{"compound": "sinoite (disilicon dinitride oxide)", "system": "Sn(i), in the lowest form on its migration path", "method": "PBEsol", "remark": "not checked against measurements", "lowest eigenvalue of the elastic dipole tensor in charge state 0 (positive for lattice expansion) [eV]": 6.9, "middle principal value of the elastic dipole tensor P_ij at q = 0 (positive = expands the crystal) [eV]": 11.3, "elastic dipole tensor, max. principal value (q = 0, > 0 for expansion) [eV]": 13.7}